Calculated properties

1. MgSc$_2$Hf (P4/mmm, No. 123): MACE-MPA-0 (machine-learned potential) B$_0$ 56 GPa
2. ZrTaB4 (Immm): GGA-PBEsol B$_0$ 284 GPa